Calculated properties

When PtBaTe2 (Cmcm) is calculated with HSE06, the calculated Eg (direct) is 0.81 eV, the density ρ is 7.05 g/cm3 and the signed distance to the hull of all other phases (positive above) is 122 meV per atom.
When Cs2TeO3 (P-3) is calculated with r2SCAN, the density ρ is 4.59 g/cm3, the signed distance to the hull of all other phases (positive above) is -122 meV per atom and the cohesive energy of the solid is 3.64 eV atom⁻¹.
When Cs2GeI2Br2 (I4/mmm) is calculated with r²SCAN+rVV10, the density ρ is 4.36 g/cm3, the signed distance to the hull of all other phases (positive above) is -6 meV per atom and the cohesive energy of the solid is 2.97 eV atom⁻¹.
When Fe2Rb3O6 (Pm) is calculated with r²SCAN+U, the cell volume per atom is 18.3 Å^3/atom.